Sr3Ga2O6 in P21/c, (012) surface; DFT (r2SCAN) (remark: may be polar); surface energy 0.90 J/m²
O₄PbTi(11-1) in P2/c; DFT (r2SCAN); surface energy 0.93 J/m²